Simulation summary

TiAl2 (I41/amd) | SOGGA | D(E) averaged from about 0.4 eV below to about 0.4 eV above E_F 0.453 states/eV per atom
orthorhombic BaCdCu4O6 (Pmm2, No. 25) | DFT (r2SCAN) | D(E) averaged from about 0.4 eV below to about 0.4 eV above E_F 0.296 states/eV per atom